We ran PBEsol on HfTaMoNb2C5 (Imm2) (remark: doubtful: it includes the strain energy of another functional's geometry) and found that its energy of mixing from HfTa2Nb2C5 and HfMo2Nb2C5 in the Imm2 structure is -1.728 meV/atom.